| Compound | Symmetry | System | Method | on-state current of the n-type transistor [μA/μm] |
|---|---|---|---|---|
| Cd3ZnS4 | I-42m, no. 121 | carriers: electrons, level: amset, length: 16, thickness: 5, oxide: 1, gates: 2, supply: 0.7, off: -8 | DEVSIM, from AMSET on r2SCAN's bands | 1161 |
| Ga3AlAs4 | P3m1, no. 156 | carriers: electrons, level: amset-hse06, length: 16, thickness: 5, oxide: 1, gates: 2, supply: 0.7, off: -8 | DEVSIM, from AMSET on HSE06's bands | 1486 |
| 4H-GaAs | P63mc, no. 186 | - | DEVSIM, from AMSET on HSE06's bands | 1488 |